| Compound | Case | Functional | Remark | RMS field spread σ_B of the whole In, Ga and H EPR hyperfine pattern about its center of gravity [mT] | Standard deviation σ of the entire In, Ga and H hyperfine pattern in ESR after removing the nucleus with the largest contribution [mT] | Participation ratio P of the spin distribution (~170-atom cell, whole cell = 1) |
|---|---|---|---|---|---|---|
| glassy InGaZnO4 | O vacancy holding one H (charge 0; as H on metal; the missing O was bonded to 1 In, 2 Ga and 1 Zn; nearest metals Ga at 1.8 Å, Zn at 2.1 Å, In at 2.3 Å, Ga at 2.4 Å and In at 3.3 Å) | LAK on r2SCAN geometries | not checked against measurements; a learned potential made the glass; it may ionize in a larger cell; this form is never the stable one in HSE06 | 336.9 | 16.4 | 0.054 |